DFT results

Within LAK + Landauer transport, H solutes at the asymmetric Σ75 52.2° (3 -4 0)/(2 -11 10) interface in fcc Cu (lowest-energy structure located, 8.34 solutes per nm²) (remark: the same calculation in r2SCAN missed its lab check on pure metals' clean boundaries; a lower structure may exist) is found to have an added area-specific resistance vs. the undoped boundary of 0.222 fΩ m², an area-normalized resistance of 0.424 fΩ m², a mean electron reflection probability of 33.1 % and a Landauer conductance per unit area of 0.7804 ×10¹⁵ S/m².
Within PBEsol + Landauer transport, an O atom in an interstitial site of the asymmetric 86° (8 -9 1 5)/(4 -3 -1 -15) GB in hcp Ru (MLIP stability rank 74/143 (rank 1 most stable), solute coverage 0.97 atoms/nm²) (remark: the same calculation in r2SCAN missed its lab check on pure metals' clean boundaries) is found to have an added area-specific resistance vs. the undoped boundary of 0.028 fΩ m², an area-normalized resistance of 0.844 fΩ m², a ⟨R⟩ for electrons impinging from the (8 -9 1 5) grain of 55.0 %, a ⟨R⟩ for electrons impinging from the (4 -3 -1 -15) grain of 60.8 % and a Landauer conductance per unit area of 0.6866 ×10¹⁵ S/m².
S substituting for Al at the Σ5 (310)[001] symmetric tilt grain boundary in CsCl-type NiAl (3.86 solute atoms per nm²) was studied in r2SCAN + Landauer transport (remark: this method missed its lab check on pure metals' clean boundaries; the solute changed the boundary's structure; may not be converged), where its added area-specific resistance vs. the undoped boundary equals 0.979 fΩ m², its area-normalized resistance equals 1.55 fΩ m², its mean electron reflection probability equals 60.8 % and its Landauer conductance per unit area equals 0.3915 ×10¹⁵ S/m².
the L12 Al3Sc Σ5 (210)[001] symmetric tilt boundary with W replacing Al (with 0.89 solute atoms per square nanometre) was studied in r2SCAN + Landauer transport (remark: this method missed its lab check on pure metals' clean boundaries; may not be converged), where its added area-specific resistance vs. the undoped boundary equals 0.56 fΩ m², its area-normalized resistance equals 2.10 fΩ m², its mean electron reflection probability equals 54.7 % and its Landauer conductance per unit area equals 0.2609 ×10¹⁵ S/m².
the P impurity in a Σ3(110) twist boundary of BCC Mo (taking the place of molybdenum atoms, 2.37 solute atoms per square nanometre) was studied in LAK + Landauer transport (remark: the same calculation in r2SCAN missed its lab check on pure metals' clean boundaries; the solute changed the boundary's structure; may not be converged), where its added area-specific resistance vs. the undoped boundary equals 0.196 fΩ m², its area-normalized resistance equals 0.988 fΩ m², its mean electron reflection probability equals 52.3 % and its Landauer conductance per unit area equals 0.5299 ×10¹⁵ S/m².
Within PBEsol + Landauer transport, O impurity at an interstitial site in the Σ75 asymmetric GB of fcc Rh, θ = 52.2°, (3 -4 0)/(2 -11 10) (MLIP stability rank 148/164 (rank 1 most stable), solute coverage 0.92 atoms/nm²) (remark: the same calculation in r2SCAN missed its lab check on pure metals' clean boundaries) is found to have an added area-specific resistance vs. the undoped boundary of 0.035 fΩ m², an area-normalized resistance of 0.459 fΩ m², a ⟨R⟩ for electrons impinging from the (3 -4 0) grain of 51.8 %, a ⟨R⟩ for electrons impinging from the (2 -11 10) grain of 51.2 % and a Landauer conductance per unit area of 1.122 ×10¹⁵ S/m².
Within r2SCAN + Landauer transport, Al replacing Ni at a (110) twin boundary in NiSi (MnP-type) (with 1.47 solute atoms per square nanometre) (remark: this method missed its lab check on pure metals' clean boundaries; may not be converged) is found to have an added area-specific resistance vs. the undoped boundary of 0.030 fΩ m², an area-normalized resistance of 1.20 fΩ m², a mean electron reflection probability of 42.1 % and a Landauer conductance per unit area of 0.3509 ×10¹⁵ S/m².
Cl substituting for Al at the (211) twin boundary in θ-CuAl2 (with 2.71 solute atoms per square nanometre) was studied in LAK + Landauer transport (remark: the same calculation in r2SCAN missed its lab check on pure metals' clean boundaries; may include another fault beside the boundary; the solute changed the boundary's structure; may not be converged), where its added area-specific resistance vs. the undoped boundary equals 0.172 fΩ m², its area-normalized resistance equals 1.12 fΩ m², its mean electron reflection probability equals 51.1 % and its Landauer conductance per unit area equals 0.4562 ×10¹⁵ S/m².